compound; space group; method; C44 [GPa]; Poisson's ratio (Hill); aggregate compressional wave velocity VP [km s⁻¹]; aggregate shear-wave velocity VS [km s⁻¹]; elastic Debye temperature θD [K]
Na₂NiCuAs₂; P6̄m2; MACE-MPA-0 (machine-learned potential); 10.63; 0.344; 3.892; 1.900; 230.9